Calculated properties

When Mg impurity at the bcc Mo Σ5 (310)[001] symmetric tilt GB (solute coverage of 1.27 nm⁻²) is calculated with RPBE (remark: the same calculation in r2SCAN missed its lab check), the segregation energy from its most stable site in bulk Mo (negative if bound) (most stable site) is -0.22 eV.